Simulation summary

Calculations on substitutional platinum in diamond (C) (charge -2, spin 1, about C3v symmetry, nucleus: C with 4 C at 1.48 to 1.56 Å and 1 Pt at 2.52 Å, 2.52 Å from the atom with the most spin, mean of 3 alike) with r2SCAN on HSE06 geometries (remark: the ground state is unsure) yield a spin density integrated over the atom's Voronoi cell of 0.019 electrons.
Calculations on a vanadium-on-silicon substitution in zincblende SiC (3C polytype, charge 0, spin 1/2, about D2d symmetry, nucleus: Si with 4 C at 1.87 to 1.89 Å, 3.1 Å from the atom with the most spin, mean of 8 alike) with PBEsol on HSE06 geometries (remark: not a gapped ground state in this method) yield a spin density integrated over the atom's Voronoi cell of 0.009 electrons.